Task: estimate the r²SCAN on r²SCAN+rVV10 geometries result for a surface Mo atom (bonded to O and 10 Mo, and to Br of the adsorbate; 1.0 Å below the adsorbate-free surface's top heavy atom; one of 3 alike) beside intact adsorbed HfBr4 on Mo(110)-(2×1)-O (θ = 1/2, 3-fold hollow sites) (coverage 0.89 × 10¹⁴ cm⁻²) (remark: partly dissociated, with a bond stretched by over 18%).
Answer: atoms-in-molecules (AIM) charge on Mo in the ground state 0.37 e, Mo Bader charge (core-hole state, incl. hole charge) -0.07 e and initial-state Mo 3d5/2 CLS range over like atoms (max − min) 0.31 eV